Computed values

When 2H-MoSe2 (P63/mmc) with Fe on 4.17% of the Mo sites (6.7×10²⁰ cm⁻³) (bulk layered crystal, periodic array of neutral dopants, at the undoped r2SCAN+rVV10 lattice, site symmetry mm2, no spin-orbit coupling) is calculated with r2SCAN on r2SCAN+rVV10 geometries (remark: not checked against measurements; another form is close in energy, and other methods may prefer it), the shift on doping of the fourth-lowest level into which the conduction band edge splits (majority spin) is 0.199 eV and the spectral weight of the fourth-lowest level into which the conduction band edge splits (majority spin) is 13 %.

We ran TASK on r2SCAN+rVV10 geometries on HfS2 (P-3m1) with Ta on 4.17% of the Hf sites (6.2×10²⁰ cm⁻³) (bulk layered crystal, periodic array of neutral dopants, at the undoped r2SCAN+rVV10 lattice, site symmetry -3m, no spin-orbit coupling) (remark: not checked against measurements; another form is close in energy, and other methods may prefer it) and found that its shift on doping of the fourth-lowest level into which the conduction band edge splits (majority spin) is 0.513 eV and its spectral weight of the fourth-lowest level into which the conduction band edge splits (majority spin) is 9 %.

We ran TASK on r2SCAN+rVV10 geometries on 2H-MoTe2 (space group P63/mmc) with Ti replacing 4.17% of the Mo atoms (5.4×10²⁰ cm⁻³) (bulk layered, fixed cell of the undoped crystal (r2SCAN+rVV10), periodic neutral dopants, C2v site, SOC excluded) (remark: not checked against measurements; another form is close in energy, and other methods may prefer it) and found that its shift on doping of the fourth-lowest level into which the conduction band edge splits (majority spin) is 0.071 eV and its spectral weight of the fourth-lowest level into which the conduction band edge splits (majority spin) is 11 %.